Computed values

Within DFT (PBEsol), Ge$_2$Y$_2$Te$_5$ in P-3m1 is found to have a formation enthalpy of -0.8 eV atom⁻¹.

Within DFT (PBE), TaMoN$_2$ in Imm2 is found to have a formation enthalpy of -0.8 eV atom⁻¹.